{"compound": "InAlAsSb", "space_group": "Pmm2, No. 25", "system": "at the lattice parameters of InGaAsSb", "method": "PET-OMAD-S (machine-learned potential)", "incompressibility [GPa]": 53}